Calculated properties

At the r2SCAN+rVV10 level, a free-standing (011) film of 8 cation layers cut from monoclinic (P21/c) ZrO2 (with 1 HF taken up on each face per 38 Å² cell) (remark: not checked against measurements; sensitive to the arrangement of H; the k-mesh can miss a band edge) shows an electron affinity (from the bulk band edge, mean of both faces) of 3.43 eV.
At the r2SCAN+rVV10 level, a free-standing (110) film of 4 cation layers cut from polar orthorhombic (Pmn21) HfO2 (indexed on a 3.4 × 5.1 × 3.8 Å cell, bare) (remark: not checked against measurements; the k-mesh can miss a band edge) shows an electron affinity (from the bulk band edge, mean of both faces) of 2.90 eV.
At the r2SCAN+rVV10 level, a free-standing (011) film of 6 cation layers cut from polar orthorhombic (Pca21) Hf0.5Zr0.5O2 (polar axis c, Hf and Zr in alternate planes, with 1 × (F⁻ added on the positive face and O replaced by F on the negative face) per 37 Å² cell) (remark: not checked against measurements; the k-mesh can miss a band edge) shows an electron affinity (from the bulk band edge, polarization's positive face) of 3.96 eV and an electron affinity (from the bulk band edge, polarization's negative face) of 2.06 eV.